DFT results

(001)-oriented Al$_2$SiO$_5$ surface (#63), 13.6-Å-thick slab by HSE06@PBE => E$_{vac}$ − E$_{CBM}$ 2.34 eV